Computed values

According to DFT-HSE06, Ba2SbF (space group R-3m, rhombohedral) has a calculated min. direct gap of 1.67 eV and a calculated E_g (with SOC) of 1.29 eV.
According to r²SCAN+rVV10, CdZnSeS (space group I2_12_12_1, orthorhombic) has a net magnetization of 0.00 μB per atom.
According to DFT-r2SCAN, a neutral O vacancy (V_O) in GaAsO4 (space group P2_1/c, monoclinic) (O-rich) has a defect formation enthalpy ΔH_f of 2.56 eV.
At the DFT-HSE06 level, Sr3Cd2As2Se2 (space group R-3m, rhombohedral) shows a calculated min. direct gap of 1.61 eV.
According to DFT-r2SCAN, BaLa2Si28N40 (space group P1) has a G of 104 GPa and a modulus of elasticity in tension of 258 GPa.
At the DFT-r2SCAN level, Hf3Hg2N2 (space group R-3m, rhombohedral) shows a net magnetization of 0.00 μB per atom.
At the r²SCAN with independent particles and HSE06's gap level, SrBON (space group R3c) (gap: HSE06, wavelength: 589, thickness: 500) shows a variation of the optical absorption onset with polarisation of 0.01 eV, an α(589 nm) of 0.00 per μm, a maximum theoretical power conversion efficiency (PCE) of a solar absorber layer 500 nm thick of 0.0 %, an ion-clamped dielectric constant within the independent-particle approximation (IPA) of 3.46 and an Abbe number (ν_d) of 38.9.
At the DFT-r2SCAN level, the Ca18Mg5PtO24 (011) surface (space group P-1, triclinic) shows a surface energy of 1.11 J m-2.
According to derived from a search for surface states (r²SCAN+rVV10), Mg6ZnAlSbTe7 (space group Pma2, orthorhombic) (remark: may differ on a face or cut of like energy) has a semilocal E_g(surface)/E_g(bulk) of 98 %.
At the DFT-r2SCAN level, the (001) surface of Ni3Ga2Al (space group P1) shows an E_ads(H) from r2SCAN of -0.20 eV.
According to an optimally tuned hybrid (PBE-based, with a spin-orbit correction), HgCdSi2As4 (space group I-4, tetragonal) has a calculated E_g^dir − E_g (optimally tuned hybrid) of 0.00 eV.
At the G0W0@r²SCAN level, ZnBeS2 (space group I-42d, tetragonal) (start: r²SCAN) shows a smallest direct energy gap from single-shot GW with r²SCAN orbitals and eigenvalues of 4.72 eV and an offset of the smallest direct gap above the band gap in G0W0 starting from r2SCAN of 0.00 eV.